First-principles data

formula	system	theory	remark	result
amorphous mixed oxide of indium, gallium and zinc in the atomic proportions 1:1:4	metal with a share of the trapped electrons at interstitial H (charge -1; with two electrons trapped on metals)	DFT-r2SCAN	such values missed their lab check; a learned potential made the glass; most sites may ionize in a larger cell; some sites include a lasting rearrangement of the glass; most sites are probably less stable than at charge +1	size of the quadrupole coupling C_Q of ⁶⁷Zn (mean over 9 sites where that is Zn) 18.8 MHz; size of the quadrupole coupling C_Q of ⁶⁷Zn (lowest of 9 sites where that is Zn) 11.3 MHz; size of the quadrupole coupling C_Q of ⁶⁷Zn (highest of 9 sites where that is Zn) 30.3 MHz; scatter (1σ) of the size of the quadrupole coupling C_Q of ⁶⁷Zn (over 9 sites where that is Zn) 6.7 MHz
a-InGaZnO4 cooled at a rate of 270 × 10¹² K/s	nearest metal to an H on metal at an O vacancy holding two H (charge 0)	HSE06 on r2SCAN geometries	such values missed their lab check; a learned potential made the glass; some sites include a lasting rearrangement of the glass	size of the quadrupole coupling C_Q of ⁶⁷Zn (mean over 5 sites where that is Zn) 20.2 MHz; size of the quadrupole coupling C_Q of ⁶⁷Zn (lowest of 5 sites where that is Zn) 14.0 MHz; size of the quadrupole coupling C_Q of ⁶⁷Zn (highest of 5 sites where that is Zn) 24.1 MHz; scatter (1σ) of the size of the quadrupole coupling C_Q of ⁶⁷Zn (over 5 sites where that is Zn) 3.9 MHz; size of the quadrupole coupling C_Q of ⁷¹Ga (mean over 8 sites where that is Ga) 22.2 MHz; size of the quadrupole coupling C_Q of ⁷¹Ga (lowest of 8 sites where that is Ga) 5.9 MHz
amorphous mixed oxide of indium, gallium and zinc in the atomic proportions 1:1:2	metal atom (of those within 4 Å) whose 1s level changes most at interstitial H (charge +1)	DFT-r2SCAN	such values missed their lab check; a learned potential made the glass; some sites include a lasting rearrangement of the glass	size of the quadrupole coupling C_Q of ⁶⁷Zn (mean over 12 sites where that is Zn) 22.1 MHz; size of the quadrupole coupling C_Q of ⁶⁷Zn (lowest of 12 sites where that is Zn) 12.6 MHz; size of the quadrupole coupling C_Q of ⁶⁷Zn (highest of 12 sites where that is Zn) 50.0 MHz; scatter (1σ) of the size of the quadrupole coupling C_Q of ⁶⁷Zn (over 12 sites where that is Zn) 10.4 MHz
amorphous mixed oxide of indium, gallium and zinc in the atomic proportions 4:2:3	metal atom (of those within 4 Å) whose 1s level changes most at interstitial H (charge +1)	LAK on r2SCAN geometries	such values missed their lab check; a learned potential made the glass; some sites include a lasting rearrangement of the glass	size of the quadrupole coupling C_Q of ⁶⁷Zn (mean over 11 sites where that is Zn) 23.6 MHz; size of the quadrupole coupling C_Q of ⁶⁷Zn (lowest of 11 sites where that is Zn) 10.9 MHz; size of the quadrupole coupling C_Q of ⁶⁷Zn (highest of 11 sites where that is Zn) 41.8 MHz; scatter (1σ) of the size of the quadrupole coupling C_Q of ⁶⁷Zn (over 11 sites where that is Zn) 9.9 MHz